Compound & System & Functional & Remark & PKa at 25 °C \\
\hline
aqueous-phase conversion of [La(SO4)(H2O)8]⁺ to [La(SO4)(OH)(H2O)6] with release of H2O and H⁺ & ligand, in any protonation state: sulfate & ωB97M-V/C-PCM//B3LYP-D4 with no outer waters and a literature proton hydration energy & the same calculation in ωB97M-V/SMD missed its lab check & 10.7 \\